Simulation summary

We ran PBE0-D3(BJ)//ωB97X-D3(BJ) on the dipolar dissociation (DD) channel e⁻ + ReF$_{3}$ → F⁻ + [ReF$_{2}$]⁺ + e⁻ (gas phase) (remark: not checked against measurements) and found that its thermochemical threshold energy at 0 K is 10.42 eV.
When the etch step *TiCl + HCl(g) → *TiCl-Cl + H (on 1 O) (HCl splitting its H-Cl bond) on chlorinated rutile TiO2(110), with 2.6 terminal Cl and 2.6 bridging Cl per nm² (1.15 nm² cell) is calculated with RPBE//r²SCAN+rVV10 (remark: not checked against measurements; a higher saddle may lie on the way; includes the strain of a crowded layer; sensitive to the slab's thickness; the saddle covers only a later part of the step), the activation barrier (from the adsorbed state) is 0.11 eV, the transition-state energy (relative to the separated reactants) is 0.28 eV and the overall barrier (largest rise from any state to a later one) is 0.28 eV.
We ran r²SCAN+rVV10 on SrZrO$_{3}$ perovskite ((001) film at +1% biaxial strain, space group Pnma) (remark: not checked against measurements) and found that its strain energy relative to the stress-free cell is 12.8 meV per formula unit and its mean in-plane stress (positive if tensile) is 3.0 GPa.
When Mo(cyclo[CCHCHCHCH])(CH$_{2}$CHCH$_{2}$)(CO)$_{2}$/Mo(110) is calculated with rev-vdW-DF2, the shortest bond from adsorbate Mo to surface Mo is 2.65 Å, the shortest bond from adsorbate C to surface Mo is 2.12 Å, the shortest bond from adsorbate O to surface Mo is 2.11 Å, the longest Mo-C bond length within the adsorbate is 2.32 Å, the longest C-C bond length within the adsorbate is 1.48 Å and the C-O bond length within the adsorbate is 1.38 Å.
We ran RPBE ΔSCF on r²SCAN+rVV10 geometries on a Mo atom (in C5MoO5; bonded to 5 C, and to 2 Ni and 2 Al of the surface) of reacted Mo(CO)6 (split into C5MoO5 (on Al and Ni) and CO (on Ni)) on clean NiAl(110) surface (coverage 1.08 per nm²) (remark: its lab check passed, but had no case like this; its calibration, in a metal, may not carry over; other products may be lower; less sure for a transition metal in a compound) and found that its core-level Mo 3d5/2 binding energy (from the Fermi level, calibrated to one measured line) is 228.25 eV.
We ran RPBE//rev-vdW-DF2 on the reaction NiCp(NO)* → Ni(Cp)* + NO* on Ni-terminated δ-Ni2Si(100) (axes b < a < c) (remark: this method puts whole depositions too far uphill) and found that its reaction energy (each species adsorbed separately) is -0.16 eV.
When a native aluminum interstitial in Al$_{2}$Sc (Fd-3m) is calculated with RPBE (remark: not checked against measurements), the effective formation energy (stoichiometric crystal at 300 °C) is 3.58 eV.
We ran r²SCAN on Ti substituting for Si at the asymmetric 82° grain boundary (-1 3 -2)/(-1 0 1) in C54 TiSi2 (lowest arrangement found, 4.97 antisite atoms per nm², with a the shortest axis and c the longest) (remark: not checked against measurements; a lower structure may exist) and found that its segregation energy from a substitutional site in bulk TiSi2 (negative if bound) (mean per antisite atom) is -1.35 eV.
When the gas-phase reaction SiH3(CH2tBu) → SiH2 + neopentane is calculated with r²SCAN-D4//PBE0-D3(BJ), the reaction enthalpy at 298 K is 233.8 kJ/mol.
When polar orthorhombic (Pca21) HfO$_{2}$ with Mg on 3.12% of the cation sites and compensating vacancies on 1.56% of the O sites (clamped to the polar phase's (111) plane at -2% biaxial strain, in its own lowest orientation, one quasi-random Hf31MgO63 cell) is calculated with HSE06 on r²SCAN+rVV10 geometries (remark: not checked against measurements), the energy relative to the polar Pca21 film is 0.0 meV per formula unit.
We ran ωB97M-V//ωB97X-D3(BJ) on the gas-phase dissociative ionization e⁻ + HiPr-fmd → iPr-fmd + H⁺ + 2 e⁻ (parent molecule: N,N'-diisopropylformamidine) and found that its thermochemical threshold energy at 0 K is 17.53 eV.
When the gas-phase reaction MoOF3 → MoOF2 + F is calculated with a collision-limit estimate on ωB97M(2)//PBE0-D3(BJ) with Lindemann falloff (remark: not checked against measurements), the log10 of an upper bound on the rate constant in s⁻¹ (300 °C, in 100 Pa of N2) is -24.8.
We ran r²SCAN on the 96 O atoms in amorphous InGaZnO4 of low density (4.75 g/cm³) (defect-free, quenched sample 1) (remark: not checked against measurements; a learned potential made the glass) and found that its mean initial-state O 1s binding-energy shift (of the 7 bonded to 2 Ga and 1 Zn, relative to the mean of all) is 0.06 eV, its mean initial-state O 1s binding-energy shift (of the 7 bonded to 1 Ga and 2 Zn, relative to the mean of all) is -0.22 eV, its mean initial-state O 1s binding-energy shift (of the 9 bonded to 2 In and 1 Ga, relative to the mean of all) is 0.04 eV, its mean initial-state O 1s binding-energy shift (of the 6 bonded to 2 In, 1 Ga and 1 Zn, relative to the mean of all) is 0.14 eV, its mean initial-state O 1s binding-energy shift (of the 7 bonded to 2 In and 1 Zn, relative to the mean of all) is -0.42 eV and its mean initial-state O 1s binding-energy shift (of the 5 bonded to 3 In, relative to the mean of all) is -0.17 eV.
We ran r²SCAN on r²SCAN+rVV10 geometries on an As atom (bonded to 3 N) of gaseous tris(dimethylamino)arsine (As(NMe2)3) (isolated molecule) and found that its Bader charge of As (ground state) is 1.38 e and its Bader charge of As (with the core hole, counting its charge) is 1.33 e.
We ran LDA on polar orthorhombic (Pca21) Hf$_{0.5}$Zr$_{0.5}$O$_{2}$ with La on 6.25% of the cation sites and compensating vacancies on 1.56% of the O sites (stress-free, one quasi-random Hf15Zr15La2O63 cell) (remark: not checked against measurements) and found that its calculated band gap (counting any defect levels) is 3.45 eV.
We ran r²SCAN-D4/SMD//B3LYP-D4 with 12 explicit outer waters on the aqueous half-reaction [MoOF(OH)2(H2O)2] + H⁺ + e⁻ ⇌ [MoF(OH)3(H2O)2] (remark: the method's mean absolute error on like measurements is 0.30 V) and found that its standard reduction potential vs SHE is -0.64 V.